Hf₃MoAl₈ (R3m, no. 160); r2SCAN meta-GGA; partial DOS of Hf 5d states at EF per eV and Hf atom: 0.70; partial DOS of Mo 4d states at EF per eV and Mo atom: 1.02; partial DOS of Al 3p states at EF per eV and Al atom: 0.11
CuGa (C2/m, no. 12); r2SCAN meta-GGA; partial DOS of Cu 3d states at EF per eV and Cu atom: 0.084; partial DOS of Ga 4s states at EF per eV and Ga atom: 0.099; partial DOS of Ga 4p states at EF per eV and Ga atom: 0.23
Th₂PuP₃ (Immm, no. 71); r2SCAN meta-GGA; partial DOS of Th 6d states at EF per eV and Th atom: 0.29; partial DOS of Th 5f states at EF per eV and Th atom: 0.18; partial DOS of Pu 6d states at EF per eV and Pu atom: 0.25; partial DOS of Pu 5f states at EF per eV and Pu atom: 1.52; partial DOS of P 3p states at EF per eV and P atom: 0.072
SrY2In2 (P4/mbm); r2SCAN meta-GGA; partial DOS of Sr 4d states at EF per eV and Sr atom: 0.44; partial DOS of Y 4d states at EF per eV and Y atom: 0.76; partial DOS of In 5s states at EF per eV and In atom: 0.014; partial DOS of In 5p states at EF per eV and In atom: 0.25
Ba₄Rh₃O₁₀ (P2₁/c, no. 14); r2SCAN meta-GGA; partial DOS of Ba 5d states at EF per eV and Ba atom: 0.037; partial DOS of Rh 4d states at EF per eV and Rh atom: 0.74; partial DOS of O 2p states at EF per eV and O atom: 0.19
La₂Rh₄PtSn₃ (P-4m2, no. 115); r2SCAN meta-GGA; partial DOS of La 5d states at EF per eV and La atom: 0.61; partial DOS of La 4f states at EF per eV and La atom: 0.085; partial DOS of Rh 4d states at EF per eV and Rh atom: 0.53; partial DOS of Pt 5d states at EF per eV and Pt atom: 0.63; partial DOS of Sn 5s states at EF per eV and Sn atom: 0.063; partial DOS of Sn 5p states at EF per eV and Sn atom: 0.37
La₃Ni₂ (R-3c, no. 167); r2SCAN meta-GGA; partial DOS of La 5d states at EF per eV and La atom: 0.76; partial DOS of La 4f states at EF per eV and La atom: 0.079; partial DOS of Ni 3d states at EF per eV and Ni atom: 0.19
Sc₃ZrIr (C2/m, no. 12); r2SCAN meta-GGA; partial DOS of Sc 3d states at EF per eV and Sc atom: 0.72; partial DOS of Zr 4d states at EF per eV and Zr atom: 1.35; partial DOS of Ir 5d states at EF per eV and Ir atom: 0.31
Zr₈Sb (I4/mmm, no. 139); r2SCAN meta-GGA; partial DOS of Zr 4d states at EF per eV and Zr atom: 0.92; partial DOS of Sb 5s states at EF per eV and Sb atom: 0.026; partial DOS of Sb 5p states at EF per eV and Sb atom: 0.17
Pd₂Cu₂Zn₃ (C2/m, no. 12); r2SCAN meta-GGA; partial DOS of Pd 4d states at EF per eV and Pd atom: 0.15; partial DOS of Cu 3d states at EF per eV and Cu atom: 0.079; partial DOS of Zn 3d states at EF per eV and Zn atom: 0.008
La₅ZnSi₃ (P-62m, no. 189); r2SCAN meta-GGA; partial DOS of La 5d states at EF per eV and La atom: 0.90; partial DOS of La 4f states at EF per eV and La atom: 0.094; partial DOS of Zn 3d states at EF per eV and Zn atom: 0.006; partial DOS of Si 3p states at EF per eV and Si atom: 0.23
Au₂VBr₆ (C2/c, no. 15); r2SCAN+U+rVV10; partial DOS of Au 5d states at EF per eV and Au atom: 0.24; partial DOS of V 3d states at EF per eV and V atom: 1.07; partial DOS of Br 4p states at EF per eV and Br atom: 0.17
La2FeRhSi2 (P-4m2); r2SCAN meta-GGA; partial DOS of La 5d states at EF per eV and La atom: 0.83; partial DOS of La 4f states at EF per eV and La atom: 0.076; partial DOS of Fe 3d states at EF per eV and Fe atom: 1.33; partial DOS of Rh 4d states at EF per eV and Rh atom: 0.54; partial DOS of Si 3p states at EF per eV and Si atom: 0.29
MoFe₆Al₅ (Immm, no. 71); r2SCAN meta-GGA; partial DOS of Mo 4d states at EF per eV and Mo atom: 0.40; partial DOS of Fe 3d states at EF per eV and Fe atom: 0.83; partial DOS of Al 3p states at EF per eV and Al atom: 0.15
CaNi₂Zn₂ (I4/mmm, no. 139); r2SCAN meta-GGA; partial DOS of Ca 3d states at EF per eV and Ca atom: 0.27; partial DOS of Ni 3d states at EF per eV and Ni atom: 0.32; partial DOS of Zn 3d states at EF per eV and Zn atom: 0.009
MgAuZn₃ (P2₁/m, no. 11); r2SCAN meta-GGA; partial DOS of Au 5d states at EF per eV and Au atom: 0.037; partial DOS of Zn 3d states at EF per eV and Zn atom: 0.007